Simulation summary

compound & system & theory & remark & result \\
\hline
(010) 180° domain wall in orthorhombic Pca21 HfO2 & Pbca-type wall configuration (polar layers in register, tetragonal pattern reversed) at a biaxial strain of +2% across the polar axis & LDA on r2SCAN+rVV10 geometries & not checked against measurements & DW energy -6.3 mJ/m²; barrier for rigid one-step wall motion, O staying in its cation tetrahedron 680.9 mJ/m² \\
(100) 180° domain wall in orthorhombic Pca21 ZrO2 & with the tetragonal pattern kept and the polar layers in register & GGA-PBEsol & not checked against measurements & DW energy 188.4 mJ/m²; barrier for rigid one-step wall motion, O staying in its cation tetrahedron 74.4 mJ/m²; polarization step across the wall, oxygen staying in its cation tetrahedron 108.8 μC/cm² \\
(110) 180° domain wall in orthorhombic Pca21 Hf0.5Zr0.5O2 & with the tetragonal pattern reversed and the polar layers in register, cations ordered in planes that alternate along c & HSE06 on r2SCAN+rVV10 geometries & not checked against measurements & DW energy 202.2 mJ/m²; barrier for rigid one-step wall motion, O staying in its cation tetrahedron 542.7 mJ/m² \\